Simulation summary

Vanadium replacing indium in c-indium oxide (charge 0, spin 1, on the In site with 6 O at a mean 2.19 Å, about C2 symmetry, nucleus: In with 6 O at 2.12 to 2.25 Å, 3.35 Å from the atom with the most spin, mean of 2 alike) was studied in hybrid DFT (HSE06) (remark: the isotropic part lacks core polarization), where its smallest-magnitude principal value of the ¹¹⁵In hyperfine tensor equals 42.0 MHz, its principal ¹¹⁵In hyperfine coupling constant of intermediate magnitude equals 42.1 MHz and its largest-magnitude principal component of the indium-115 hyperfine interaction equals 44.5 MHz.